First-principles data

## C4O2Se4 (space group P21/c), +0.75% biaxial strain in the (010) plane
r2SCAN+D4 results
mean electron mass: 2.36 electron masses